First-principles data

double perovskite Ca<sub>2</sub>CoTeO<sub>6</sub>
functional: r2SCAN+U
atomic volume: 12 Å^3/atom

HfNi<sub>2</sub>Si<sub>3</sub> [I4/mmm, No. 139], (114) face, spin-restricted
functional: DFT-r2SCAN
WF: 4.5 eV

α-Co [P6<sub>3</sub>/mmc, No. 194]
functional: DFT-r2SCAN
crystallographic density D<sub>x</sub>: 9.21 g/cc
formation energy ΔE<sub>cp</sub> relative to the most competing phases: 34 meV/atom
energy of cohesion: 4.70 eV/atom
DOS at the Fermi level: 0.79 per eV per atom
experiment: density 8.9 g/cm³ (hexagonal, 298 K), cohesive energy 4.4 eV per atom (sublimation energy)

MnFe<sub>4</sub>Si<sub>3</sub> [Amm2, No. 38]
functional: DFT-r2SCAN
formation energy: -0.3 eV/atom

Cs2CuNbTe4 [Fddd]
functional: DFT-HSE06
calculated smallest valence-to-conduction band separation at the same k-point: 1.94 eV

PuRuB<sub>4</sub> [Cmmm, No. 65], (221) face
functional: DFT-r2SCAN
surface energy σ: 2.3 J/m²

CoPSe [Pbca, No. 61]
functional: r2SCAN+rVV10
κ<sub>L</sub> along the highest-κ direction at 300 K (r2SCAN, BTE): 28.91 W m-1 K-1

Dy<sub>2</sub>CO [I4<sub>1</sub>/amd, No. 141]
functional: DFT-r2SCAN
shear modulus μ: 113 GPa
elastic modulus: 269 GPa

BaCu<sub>2</sub>O<sub>2</sub> [I4<sub>1</sub>/amd, No. 141]
functional: r2SCAN+U
shear modulus μ: 23 GPa
elastic modulus: 63 GPa

MgGa<sub>2</sub>SiN<sub>4</sub> [Pmn2<sub>1</sub>, No. 31], temperature: 300
functional: Boltzmann equation in PET-MAD, on a structure that the potential relaxed and DFT didn't
MLIP-BTE ⟨κ<sub>lat</sub>⟩ at 300 K: 71.39 W m-1 K-1
lattice thermal conductivity along the most conductive direction at 300 K from the Boltzmann transport equation with a machine-learned potential: 77.90 W m-1 K-1
κ<sub>L</sub> along the lowest-κ direction at 300 K (MLIP, BTE): 66.29 W m-1 K-1
κ<sub>ph</sub> anisotropy ratio (max/min, 300 K, MLFF + BTE): 1.18
κ<sub>L</sub>,avg (300 K, isotopically pure, BTE, MLIP): 74.70 W m-1 K-1
MLIP-predicted mean relative line width of the phonon modes at 300 K from the Peierls-Boltzmann equation: 0.42 %

Ba<sub>2</sub>Mn<sub>2</sub>O<sub>5</sub> [Ama2, No. 40]
functional: r2SCAN+U
atomic volume: 15 Å^3/atom

CoCO3 [R-3c]
functional: DFT-r2SCAN
calculated smallest valence-to-conduction band separation at the same k-point: 1.75 eV

MgZnTeSe [R3m, No. 160]
functional: perturbation theory (r2SCAN)
clamped-ion permittivity ε<sub>∞</sub> used for AMSET transport calculations: 5.8

DyCd<sub>2</sub> [P6/mmm, No. 191]
functional: r2SCAN, harmonic
r2SCAN-calculated lowest optical vibrational frequency at Γ (minus sign for imaginary modes): 71 cm^-1
r2SCAN wavenumber of the highest optical mode at Γ excluding the non-analytical term: 156 cm^-1
lowest r2SCAN phonon frequency at zone-boundary points q = G/2 (negative if imaginary): 33 cm^-1
phonon ω<sub>min</sub> (r2SCAN, negative if imaginary, else 0): -9 cm^-1
maximum phonon wavenumber at the r2SCAN level: 163 cm^-1

ordered Sc<sub>0.25</sub>Ga<sub>0.75</sub>N [Cm, No. 8]
functional: evGW0
calculated electronic band gap: 3.6 eV

Mg<sub>4</sub>NiIn [Immm, No. 71]
functional: DFT-r2SCAN
shear modulus μ: 23 GPa
elastic modulus: 60 GPa

Sr2RhGe [R3m]
functional: phonons alone in r2SCAN, at 300 K
r2SCAN electron mean free path at 300 K: 5.2 nm

SiTeS [P21/c]
functional: r2SCAN+D4
magnetic moment: 0.0 μB/atom

Zr<sub>2</sub>NTe [R3m, No. 160]
functional: DFT-r2SCAN
crystallographic density D<sub>x</sub>: 7.59 g/cc
formation energy ΔE<sub>cp</sub> relative to the most competing phases: 216 meV/atom
energy of cohesion: 5.89 eV/atom
DOS at the Fermi level: 0.51 per eV per atom

Rb<sub>2</sub>SnAs<sub>2</sub> [Ibam, No. 72]
functional: DFT-r2SCAN
magnetic moment: 0.0 μB/atom

Ti<sub>5</sub>Al<sub>2</sub>CN<sub>2</sub> [R3m, No. 160], temperature: 300
functional: Boltzmann equation in r2SCAN
mean fractional phonon linewidth at T = 300 K from r²SCAN Boltzmann transport calculations: 0.40 %
ratio of coherence conductivity κ<sub>c</sub> to total lattice thermal conductivity κ<sub>L</sub> at 300 K (BTE with the r2SCAN functional): 0.36 %

Na<sub>6</sub>ScTa<sub>3</sub>Si<sub>6</sub>O<sub>24</sub> [P1, No. 1]
functional: DFT-r2SCAN
magnetic moment: 0.0 μB/atom

Sc<sub>2</sub>SbTe [P6<sub>3</sub>/mmc, No. 194]
functional: Meep, on r2SCAN
wire-grid polarizer extinction ratio at 365 nm: 24.7 dB
transmittance of the wire-grid polariser at a wavelength of 365 nm: 66 %

Ca<sub>5</sub>Al<sub>2</sub>Sb<sub>6</sub> [Pbam, No. 55]
functional: an independent-particle absorption spectrum (r2SCAN+rVV10, shifted to HSE06's gap)
calculated energy of the absorption threshold above the fundamental gap: 0.44 eV
birefringence at a wavelength of 589 nm: 0.050
589 nm refractive index: 3.96